Calculated properties

Q: What does HISS give for tin-site aluminum (5-fold site) in Sr<sub>2</sub>Rh<sub>4</sub>Sn<sub>3</sub>Sb (#21) (1 in 9)?
A: The density of states within about 0.4 eV of the Fermi level is 0.355 states/eV per atom.

Task: estimate the rev-vdW-DF2 result for copper-site manganese in Ag<sub>5</sub>Cu (#164) (1 in 4) (remark: doubtful: it includes the strain energy of another functional's geometry).
Answer: substitution energy 0.48 eV